1. C (Fd-3m), Sc on C's site: r2SCAN with HSE06 band edges (remark: less sure for a partly filled d or f shell; the host's gap may be too narrow; this method missed its lab check) (0/+) charge transition level above the VBM 0.91 eV, (0/+) charge transition level below the CBM 4.39 eV, (-/0) charge transition level above the VBM 2.18 eV, (-/0) charge transition level below the CBM 3.12 eV
2. P2 adsorbed on Si-terminated tetragonal WSi2(112): rev-vdW-DF2 (remark: the surface itself rearranges) net charge of the adsorbed species by Bader analysis -1.30 e, ΔWF on adsorption, 1.24 nm² per adsorbate -0.01 eV, highest harmonic vibrational frequency of the adsorbate 387 cm^-1
3. gaseous ReO, name: rhenium monoxide: PBE0-D3(BJ)//ωB97X-D3(BJ) (remark: not checked against measurements; a ground state's spin is unsure; lacks the spin-orbit correction) adiabatic ionisation energy 8.23 eV, VEA 1.58 eV, adiabatic electron affinity (AEA) 1.67 eV
4. wurtzite Ga0.75Sc0.25N with Lu on 16.7% of the cation sites, stress-free, one quasi-random Ga28Sc12Lu8N48 cell: GGA-PBEsol (remark: not checked against measurements) longitudinal acoustic velocity along c (open circuit) 5.87 km s⁻¹
5. bare Si(100) slab with p(2×2) dimer buckling, P atom (bonded to 2 Si of the surface) of reacted PCl3 (split into P (on Si) and 3 × Cl (on Si)), coverage 0.85 per nm²: PBEsol ΔSCF on r2SCAN+rVV10 geometries (remark: its lab check passed, but had no case like this; other products may be lower) binding energy Eb of the phosphorus 2p3/2 level with respect to the vacuum level of the surface without adsorbates (calibrated to one measured line) 133.19 eV
6. gas-phase oxidative addition CoCp(CO) + CH3CH2I → Co(C2H5)CpI(CO): transition-state theory with Eckart tunneling on PW6B95-D3(BJ)//ωB97X-D3(BJ) (remark: the same calculation in ωB97M-V missed its lab check on rates; needs a change of spin, so may be far slower; may be far slower at low pressure; backside and radical paths weren't searched) decadic logarithm of the infinite-pressure rate coefficient in cm³ s⁻¹ molecule⁻¹ for the triplet route at 100 °C -22.1, decadic logarithm of the infinite-pressure rate coefficient in cm³ s⁻¹ molecule⁻¹ for the triplet route at 200 °C -20.5, decadic logarithm of the infinite-pressure rate coefficient in cm³ s⁻¹ molecule⁻¹ for the triplet route at 300 °C -19.5, decadic logarithm of the infinite-pressure rate coefficient in cm³ s⁻¹ molecule⁻¹ for the triplet route at 400 °C -18.7
7. pristine molybdenum (110) substrate, surface Mo atom (bonded to 10 Mo, and to 2 C of the adsorbate; 0.1 Å above the adsorbate-free surface's top heavy atom) beside intact adsorbed PhSH, coverage 0.89 per nm²: r2SCAN ΔSCF on r2SCAN+rVV10 geometries (remark: its lab check passed, but had no case like this; at best metastable, as a reacted form is lower) Mo 3d5/2 core-level binding energy relative to EF (calibrated against one experimental peak) 227.76 eV, Mo 3d5/2 relative binding energy (substrate line set to zero) -0.14 eV, initial-state component of the Mo 3d5/2 binding energy shift with respect to the substrate line -0.03 eV, core-hole screening contribution to the Mo 3d5/2 BE shift relative to the substrate signal -0.11 eV
8. orthorhombic Mg5Tl2 (Ibam), r2SCAN structure, axes c < a < b: r²SCAN ρλ along the a axis at constant λ 17.2 ×10⁻¹⁶ Ω m², product of bulk resistivity and electron mean free path for current along b, with constant mean free path 15.2 ×10⁻¹⁶ Ω m², ρλ along the c axis at constant λ 16.7 ×10⁻¹⁶ Ω m², ρλ (constant λ, from direction-averaged σ) 16.3 ×10⁻¹⁶ Ω m²